| Compound | Symmetry | Functional | Result | measured |
|---|---|---|---|---|
| monoclinic Rb1 Sc5 Te8 | C2/m, No. 12 | r2SCAN+rVV10 | density 5.03 g/cm³; energy above competing phases -6 meV/atom; cohesive energy 4.46 eV/atom | - |
| ilmenite cadmium metatitanate | R-3, No. 148 | DFT (r2SCAN) | density 5.85 g/cm³; energy above competing phases -27 meV/atom; cohesive energy 5.40 eV/atom | density = 5.8 g/cm³ (ilmenite) |
| TaW7 | P4/mmm | DFT (r2SCAN) | density 18.90 g/cm³; energy above competing phases 2 meV/atom; cohesive energy 8.02 eV/atom; states at Fermi level 0.31 per eV per atom | - |
| cubic As1 Rh1 S1 | P2_13, No. 198 | r2SCAN+rVV10 | density 7.18 g/cm³; energy above competing phases 7 meV/atom; cohesive energy 4.75 eV/atom | As1 Rh1 S1 (pyrite type, Pa-3): density = 7.22 g/cm³ (298 K, X-ray density) |
| hexagonal Al1 N1 Ti2 | P6_3/mmc, No. 194 | DFT (r2SCAN) | density 4.34 g/cm³; energy above competing phases -41 meV/atom; cohesive energy 5.73 eV/atom; states at Fermi level 0.46 per eV per atom | density = 4.3 g/cm³ |
| rhombohedral Te1 Y2 Zn1 | R-3m, No. 166 | optB86b-vdW | density 5.74 g/cm³; energy above competing phases 79 meV/atom; states at Fermi level 0.71 per eV per atom | - |
| monoclinic Cs1 Ga1 S3 | P2_1/c, No. 14 | DFT (r2SCAN) | density 3.32 g/cm³; energy above competing phases 7 meV/atom; cohesive energy 3.48 eV/atom | - |
| orthorhombic Cd1 Mg2 Se5 Zn2 | Imm2, No. 44 | r2SCAN+rVV10 | density 4.56 g/cm³; energy above competing phases 19 meV/atom; cohesive energy 3.22 eV/atom | - |
| tetragonal As2 Cu1 Ga3 Se2 | P-4m2, No. 115 | r2SCAN+rVV10 | density 5.47 g/cm³; energy above competing phases 10 meV/atom; cohesive energy 3.59 eV/atom | - |
| orthorhombic Ge1 N4 Sn1 Zn2 | Pmn2_1, No. 31 | DFT (r2SCAN) | density 6.36 g/cm³; energy above competing phases 11 meV/atom; cohesive energy 3.86 eV/atom | - |
| triclinic Ge1 Li2 O4 Rb2 | P-1, No. 2 | DFT (r2SCAN) | density 3.96 g/cm³; energy above competing phases -29 meV/atom; cohesive energy 4.20 eV/atom | - |
| orthorhombic Ca1 Ga4 Zn1 | Cmcm, No. 63 | DFT (r2SCAN) | density 5.64 g/cm³; energy above competing phases 106 meV/atom; cohesive energy 2.74 eV/atom; states at Fermi level 0.30 per eV per atom | - |